Computed values

Gd3Mn2C6 (space group P63/m) was studied in r²SCAN, where its average QTAIM atomic volume of Gd equals 16.8 Å^3, its average QTAIM atomic volume of Mn equals 12.5 Å^3 and its average QTAIM atomic volume of C equals 11.6 Å^3.
HfZrAs2Se2 (space group Imm2) was studied in r²SCAN, where its reflectance at a wavelength of 450 nm equals 42 %, its reflectance at a wavelength of 550 nm equals 43 %, its reflectance at a wavelength of 633 nm equals 44 % and its reflectance at a wavelength of 650 nm equals 44 %.
Within r²SCAN, SrCa3Ag8 (space group R3m) is found to have an average QTAIM atomic volume of Sr of 20.0 Å^3, an average QTAIM atomic volume of Ca of 15.6 Å^3 and an average QTAIM atomic volume of Ag of 25.5 Å^3.
Sc2Pt2Ga (space group Immm) was studied in r²SCAN, where its CIELAB lightness equals 71, its color coordinate a* equals 5, its CIELAB b* equals 4 and its CIELAB chroma C* equals 7.
Within r²SCAN, Y7In3C2 (space group Cmmm) is found to have an atomic volume of 24.3 Å³ per atom.
Mg5Rh6Sb (space group Immm) was studied in r²SCAN, where its atomic volume equals 15.0 Å³ per atom.
LiZr2N3 (space group Immm) was studied in r²SCAN shifted to the HSE06 gap, where its long-wavelength index of refraction equals 2.85, its high-frequency dielectric constant equals 8.10, its index of refraction at 589 nm equals 3.14, its long-wavelength refractive-index anisotropy equals 0.198, its birefringence at a wavelength of 589 nm equals 0.291 and its photon energy hν at the 1 per micron onset of direct absorption equals 2.55 eV.
Within r²SCAN+U+rVV10, K2BaMnBr6 (space group P21/c) is found to have a total magnetic moment per atom of 0.50 Bohr magnetons per atom.